## NiCo₃Si₈ in I4/mmm, #139
r2SCAN results
net spin moment: 0.0 μ_B/atom

## ZnCrF7 in Imma
r2SCAN+rVV10 results
remark: the magnetic order is undecided
net spin moment: 0.1 μ_B/atom

## ZrScC in F4̄3m, #216
r2SCAN results
net spin moment: 0.0 μ_B/atom

## Ga2SeO6 in P42/mnm
r2SCAN results
net spin moment: 0.0 μ_B/atom

## W₂Ti₃C₄N in P6₃mc, #186
r2SCAN results
net spin moment: 0.0 μ_B/atom

## ReAuN₂ in P4₂/mmc, #131
r2SCAN results
net spin moment: 0.0 μ_B/atom

## AlYLi₂O₄ in I4̄2m, #121
HSE06 results
net spin moment: 0.0 μ_B/atom

## MoS₂ in P6̄2c, #190
rev-vdW-DF2 results
net spin moment: 0.0 μ_B/atom

## SnCuPdLi in F4̄3m, #216
r2SCAN+rVV10 results
net spin moment: 0.0 μ_B/atom

## In3SbTe2 in P-3m1
r2SCAN+rVV10 results
net spin moment: 0.0 μ_B/atom

## Hg₈PtCo in Pm3̄m, #221
r2SCAN results
net spin moment: 0.0 μ_B/atom

## Mo₂NbCuSe₆ in P6₃/mcm, #193
r2SCAN+rVV10 results
net spin moment: 0.0 μ_B/atom

## Sr₅Si₃F in I4/mcm, #140
r2SCAN results
net spin moment: 0.1 μ_B/atom

## Nb₄Sn₃PbO₁₂F₄ in P1̄, #2
r2SCAN+rVV10 results
net spin moment: 0.0 μ_B/atom

## VO in C2/m
r2SCAN+U results
net spin moment: 0.0 μ_B/atom

## Na10TaGaP6 in P21/c
r2SCAN results
net spin moment: 0.0 μ_B/atom

## ScVO4 in Cmcm
r2SCAN results
net spin moment: 0.0 μ_B/atom

## Hg₇WAs₇P₆ in R3, #146
r2SCAN+rVV10 results
net spin moment: 0.0 μ_B/atom

## BiIn₃Mg₃ in Cmmm, #65
r2SCAN+rVV10 results
net spin moment: 0.0 μ_B/atom

## rock-salt NbC in Fm-3m
r2SCAN results
net spin moment: 0.0 μ_B/atom

## InRu₂Th₂ in Cmmm, #65
PBEsol results
net spin moment: 0.0 μ_B/atom

## V₂PaSi₂C in I4/mmm, #139
r2SCAN results
net spin moment: 0.0 μ_B/atom

## Na3Cu4O8 in P-1
r2SCAN results
net spin moment: 0.1 μ_B/atom

## zinc-blende InSb in F4̄3m, #216
r2SCAN+rVV10 results
net spin moment: 0.0 μ_B/atom